Calculated properties

a photodiode's simulation (drift-diffusion, with HSE06's gap and AMSET on r²SCAN's bands) run on Al22Mg7O40 [Cm, #8] finished: photodiode 3 dB bandwidth = 2.08 GHz, bandwidth-efficiency product (BEP) = 1.64 GHz, J_sat = 533.5 A/cm², quantum efficiency η at λ = 193 nm = 79 %
a photodiode's simulation (drift-diffusion, with HSE06's gap and carriers and r²SCAN+rVV10's spectrum) run on InYSe3 [R3m, #160] (remark: for evenly absorbed light, since the calculation absorbs none) finished: photodiode 3 dB bandwidth = 1.77 GHz, J_sat = 282.6 A/cm²